First-principles data

PtGeS (Pca2_1, orthorhombic) (carriers: electrons) was studied in HSE06 hybrid DFT, where its HSE06 electron effective mass along the lightest direction without SOC equals 0.21 mₑ, its HSE06 electron effective mass along the heaviest direction without SOC equals 0.35 mₑ, its assured electron DOS mass mde calculated with the HSE06 hybrid functional neglecting spin–orbit coupling equals 0.64 mₑ, its electron Fermi surface complexity factor (HSE06, no SOC) equals 3.9, its assured electron Fermi-surface complexity factor Nv*K* from non-SOC HSE06 equals 3.9 and its smallest same-k energy spacing of the first and second conduction bands near the band edge in HSE06 without spin-orbit interaction equals 0.35 eV.